First-principles data

Cs(O₂)₄ (Immm) by HSE06 => calculated minimum direct energy gap 1.50 eV
MnCoRh₂ (P4/mmm) by r²SCAN => imaginary dielectric function ε2 (interband only) at 0.5 eV 44, imaginary dielectric function ε2 (interband only) at 0.75 eV 28, imaginary dielectric function ε2 (interband only) at 1 eV 25, imaginary dielectric function ε2 (interband only) at 1.25 eV 34, imaginary dielectric function ε2 (interband only) at 1.5 eV 31, imaginary dielectric function ε2 (interband only) at 2 eV 25
Hf2Pd9Au (P4/mmm) by r²SCAN (remark: metallic, and in good metals electrons carry most of the heat) => B/G 2.54, vl 4.57 km/s, transverse wave speed cT 2.32 km/s, average acoustic velocity 2.60 km/s, TD 309 K, minimum lattice thermal conductivity 0.82 W/m-K
Ca₂YPt₃ (Cmmm) by r²SCAN (remark: metallic, and in good metals electrons carry most of the heat) => B/G 2.36, vl 3.65 km/s, transverse wave speed cT 1.90 km/s, average acoustic velocity 2.12 km/s, TD 229 K, minimum lattice thermal conductivity 0.54 W/m-K
Dy₂Te₄SO₁₄ (P1̄) by r²SCAN => elastic tensor component C24 7.2 GPa, elastic tensor component C25 4.1 GPa, elastic tensor component C26 -0.4 GPa, elastic tensor component C34 15.3 GPa, elastic tensor component C35 5.5 GPa, elastic tensor component C36 5.6 GPa
Ba₂GeO₂Te₂ (P2₁/m) by r²SCAN+rVV10 => electron band mass 0.28 m_0
Fr₃Am(PO₄)₂ (P3̄m1) by r²SCAN => maximum integrated spin magnetization within an atomic sphere 5.46 Bohr magnetons
MgAg₂Zn₂Ga₂ (C2/m) by r²SCAN => mean Bader charge on magnesium atoms 1.57 e, mean Bader charge on silver atoms -0.50 e, mean Bader charge on zinc atoms 0.12 e, mean Bader charge on gallium atoms -0.41 e